Simulation summary

Au3Co2NiO6 (space group C2/m) was studied in GAM (remark: not the ground state; doubtful: the run may have ended in a false, metastable or unconverged electronic or spin state), where its D(E) averaged from about 0.4 eV below to about 0.4 eV above EF equals 0.487 states/eV per atom and its maximum site-projected spin moment equals 0.000 μB.